Calculated properties

hexagonal Ca2AsBr (P-6m2, no. 187); optB88-vdW; lowest zone-center optical phonon frequency (negative if imaginary): 73.32 1/cm
NiCu4 (R-3m); EAM (force field); lowest zone-center optical phonon frequency (negative if imaginary): 66.91 1/cm
2H-WSe2 (P63/mmc); PBE+D3(BJ); lowest zone-center optical phonon frequency (negative if imaginary): 26.56 1/cm
rhombohedral SrFe2HfO6 (R3, no. 146); MACE-MPA-0 (machine-learned potential); lowest zone-center optical phonon frequency (negative if imaginary): 102.7 1/cm
orthorhombic ordered Si0.5Ge0.5 (Pmma, no. 51), +2.4% equibiaxial strain in (100), other strain components zero; GFN1-xTB (tight binding); lowest zone-center optical phonon frequency (negative if imaginary): 90.44 1/cm
wurtzite GaAs (P63mc), +3.6% uniaxial strain along [0001], other dimensions held; MACE-MPA-0 (machine-learned potential); lowest zone-center optical phonon frequency (negative if imaginary): 59.99 1/cm
trigonal AgCuI2 (P3m1, no. 156); PBEsol; lowest zone-center optical phonon frequency (negative if imaginary): 26.84 1/cm
orthorhombic ZrMoCu6 (Pmm2, no. 25); EAM (force field); lowest zone-center optical phonon frequency (negative if imaginary): 60.70 1/cm
cubic CsKPtF6 (F-43m, no. 216); PET-OMAD-S+D3(BJ) (machine-learned potential); lowest zone-center optical phonon frequency (negative if imaginary): 54.45 1/cm
rhombohedral Mg2SbI (R3m, no. 160); vdW-DF2; lowest zone-center optical phonon frequency (negative if imaginary): 18.45 1/cm
hexagonal Pb3Si3N8 (P-6, no. 174); MACE-MPA-0 (machine-learned potential); lowest zone-center optical phonon frequency (negative if imaginary): -97.54 1/cm
Ta3SbS10 (P4mm); MACE-MPA-0 (machine-learned potential); lowest zone-center optical phonon frequency (negative if imaginary): -103.1 1/cm
w-boron nitride, +1.12% shear, axes [1-100] and [11-20]; PBEsol; lowest zone-center optical phonon frequency (negative if imaginary): 467.3 1/cm
tetragonal PbSn4S5 (I4/mmm, no. 139); PET-OMat-S (machine-learned potential); lowest zone-center optical phonon frequency (negative if imaginary): -56.65 1/cm
tetragonal SiCO4 (P4/nbm, no. 125); PBE; lowest zone-center optical phonon frequency (negative if imaginary): -235.4 1/cm
cubic cobalt antimony sulfide (P2_13, no. 198), (001) biaxial strain, ε = -0.8%; MACE-MPA-0+D3(BJ) (machine-learned potential); lowest zone-center optical phonon frequency (negative if imaginary): 120.2 1/cm